{"formula": "wurtzite AlN", "sg": "P63mc", "case": "Zn_Al-Zn_Al pair, charge 0, spin 1, about Cs symmetry, nucleus: Zn with 4 N at 1.97 to 2.20 Å, part of the defect, 2.2 Å from the atom with the most spin", "xc": "DD-PBE0 on HSE06 geometries", "remark": "sensitive to the k-mesh", "quadrupole coupling eQVzz/h of ⁶⁷Zn [MHz]": 51.9, "net spin on the atom (in its Voronoi cell) [electrons]": 0.050}
{"formula": "B4 OZn", "case": "point defect Te_O, charge +1, spin 1/2, about C1 symmetry, nucleus: Zn with 3 O at 1.93 to 1.94 Å and 1 Te at 2.53 Å, 2.53 Å from the atom with the most spin", "xc": "HSE06", "quadrupole coupling eQVzz/h of ⁶⁷Zn [MHz]": 33.8, "field-gradient asymmetry η": 0.27, "net spin on the atom (in its Voronoi cell) [electrons]": 0.035, "net s spin on the atom (in its PAW sphere) [electrons]": -0.002, "net p spin on the atom (in its PAW sphere) [electrons]": 0.006, "net d spin on the atom (in its PAW sphere) [electrons]": 0.013}